Within transition-state theory with Eckart tunneling on r²SCAN-D4//ωB97X-D3(BJ), the gas-phase reaction Hf(N(CH3)2)3Cp + HOSiH2OSiH2OH → Hf(OSiH2OSiH2OH)(N(CH3)2)3 + CpH (path: proton relay through the neighboring OH; second reactant: a molecular model of a pair of neighbouring silanols; surface modeled: silica) (remark: not checked against measurements; the direct proton transfer may be lower) is found to have a log10 of the bimolecular rate constant in cm³/(molecule·s) at 100 °C (high-pressure limit) of -25.6, a log10 of the bimolecular rate constant in cm³/(molecule·s) at 200 °C (high-pressure limit) of -24.0, a log10 of the bimolecular rate constant in cm³/(molecule·s) at 300 °C (high-pressure limit) of -22.9 and a log10 of the bimolecular rate constant in cm³/(molecule·s) at 400 °C (high-pressure limit) of -22.1.
the cleavage of the Si–Si bond in the Si cluster model Si(OH)3-SiH3 by aqueous OH⁻ (extra explicit waters: 3, etchant: 1 M, mechanism: associative) was studied in DLPNO-CCSD(T)/CBS//B3LYP-D4 plus ωB97M-V/SMD solvation (remark: this method missed its lab check), where its relative Gibbs energy of the post-reaction complex (25 °C, separated reactants as zero) equals -119.7 kJ/mol.